Simulation summary

Mg4ZrSnO8 in P2/m, #10 by r²SCAN -> crystal density 4.578 g/cm3, mean nearest-neighbour distance 2.032 angstrom, unit-cell parameter a 5.147 angstrom, lattice parameter b 3.093 angstrom, cell length c 9.913 angstrom, interaxial angle β in the conventional cell 90.46 degrees
MgZn5S3Se3 in P3m1 by PBEsol+U -> harmonic average of the effective mass of holes over crystal directions 0.395 m0